When the (0 1 0) surface plane of ordered PtGe0.5Si0.5 [Pmc21] (18.0-Å-thick slab) is calculated with PET-MAD-S 1.6 (machine-learned potential), the E_surf is 1.8 J m-2.
When a freestanding sheet of titanium tin selenide TiSnSe4 [P2/m] (layer count 2) is calculated with r2SCAN, the WF is 5.9 eV.
We ran PBEsol on the (0 0 1) surface plane of aluminum nitride AlN [Fm-3m] (4.0-Å-thick slab) and found that its mean nearest-neighbour (NN) spacing is 2.024 Å, its geometric slab thickness excluding atomic radii is 2.121 Å and its shortest interatomic distance is 2.024 Å.
When the (10-10) surface plane of hafnium silicide HfSi [P63/mmc] (6.4-Å-thick slab) is calculated with PW91 (remark: doubtful), the D(E) averaged from about 0.2 eV below to about 0.2 eV above E_F is 0.310 states/eV per atom.
We ran vdW-DF-C09 on Mo_{Ta} (site 2 of 2) in nickel titanium tantalum oxide NiTiTa2O8 [Imm2] (1 out of 6) (remark: doubtful: it includes the strain energy of another functional's geometry) and found that its ΔE_sub is 3.3 eV.
We ran r2SCAN+D3(BJ) on a neutral Zr interstitial in ZrTe5 [Cmcm] (36-atom cell) and found that its largest displacement of a host atom is 0.425 Å.
We ran PBEsol on ordered RuGe0.5Si0.5 [P4/mmm] (remark: doubtful) and found that its ⟨v_F⟩ is 7.752 10⁵ m/s.
We ran PBE on Ga substituting for Sn in SnSi4C5 [R3m] (1 in 4) and found that its unit-cell parameter a is 3.168 Å, its cell length c is 39.35 Å, its mean dopant-site bond length (CN = 4) is 2.004 Å and its per-atom volume change ΔV/V_0 is -1.758 %.
When Co3Ge2SiTi3 [P-62m] is calculated with PBEsol, the E_form is -0.7 eV per atom.
We ran HSE06 on GeHfO4 [Cmmm] and found that its calculated width of the largest electronic gap close to E_F is 3.155 eV and its calculated energy of the lowest unoccupied state relative to the highest occupied state is 3.155 eV.
When Sc3In3Y2N8 [Pm] is calculated with r2SCAN, the mean Sc–neighbor distance (6 nearest neighbors) is 2.314 Å and the mean In–neighbor distance (6 nearest neighbors) is 2.333 Å.
We ran PBEsol on the (0 0 1) surface plane of Ru-Al compound Ru2Al3 [I4/mmm] (14.3-Å-thick slab) and found that its E_surf is 1.5 J m-2.
When BaSrHfSnO6 [P2/m] is calculated with LDA, the conduction-band effective mass is 0.36 m_0.
When the (110) surface of InTe [C2/m] (16.6 Å film) is calculated with HSE06, the ionization potential is 5.4 eV.
We ran PBE+D3(BJ) on a freestanding sheet of chromium bromide CrBr2 [C2/m] (layer count 2) (remark: not the ground state) and found that its calculated energy gap is 0.3 eV.
We ran r2SCAN+D3(BJ) on Hf2SnS6 [C2/m] and found that its average spacing between neighboring layers is 5.910 Å.